Simulation summary

## [Ti(NH₃)(OH)₄(H₂O)] species in an aqueous medium, S = 0 state in an octahedral environment
B3LYP-D4/C-PCM with 12 explicit outer waters results
remark: a structure keeps a stray imaginary mode
avg. d(Ti–NH3): 2.271 Å
average titanium–hydroxide bond distance: 1.897 Å
mean titanium–oxygen distance for inner-sphere water ligands: 2.210 Å
H-bond count with outer waters (solute as donor): 5
number of H-bonds accepted by the solute from the outer waters: 5